Simulation summary

MgCuZn4O6 in P3m1, #156, ε_biax = +3% in the (0001) plane / PBE / (0001) out-of-plane strain -3.371 %
Fe2Si in P63/mmc, #194, at 1.5 GPa / PBEsol / mean atomic volume 10.9 Å³ per atom
Nb6InPb in Pm-3, #200, ε_biax = +3% in the (001) plane / PET-OMAD-S (machine-learned potential) / mean atomic volume 19.1 Å³ per atom
Cd5S4Se in R3m, #160 / PBEsol / mass per unit volume 5.005 g cm⁻³ / average nearest-neighbor distance ⟨dNN⟩ 2.538 angstrom / a-axis lattice constant 4.165 angstrom / unit-cell edge length c 50.97 angstrom / average distance from the Cd site to its 4 nearest neighbors 2.551 angstrom
CuAlPt2F12 in P-1, #2 / PET-MAD-S 1.6 (machine-learned potential) (remark: without LO-TO splitting) / highest-frequency Γ mode without LO–TO splitting 619 cm⁻¹
RuRhCo2 in Cmmm, #65, ε_biax = -0.8% in the (001) plane / PBE / net magnetic moment μ 0.49 μB/atom
ReRu in R-3m / LDA (remark: doubtful: it includes the strain energy of another functional's geometry) / energy difference ΔE with respect to the P3m1 phase 118.2 meV/atom
Hf3ZrMo8 in R3m, +0.8% biaxial strain in the (0001) plane / PET-OMAD-S (machine-learned potential) / mean atomic volume 17.7 Å³ per atom
In2AlN3 in P63mc / MACE-MPA-0 (machine-learned potential) (remark: without LO-TO splitting) / highest-frequency Γ mode without LO–TO splitting 719 cm⁻¹
cubic BaTiO3 in Pm-3m / GLLB-SC / me* 0.77 m_e [experiment: BaTiO3 (phase not stated): electron mass 10 m_e (smallest effective mass, slightly oxygen-deficient)]
rock-salt MgSe, ε_biax = +2.4% in the (111) plane / MACE-MPA-0 (machine-learned potential) / strain energy per atom 9.567 meV/atom / average in-plane stress (tensile positive) 2.953 GPa
ZnCdSe2 in P3m1, #156 / PET-OMAD-S (machine-learned potential) / mean atomic volume 25.2 Å³ per atom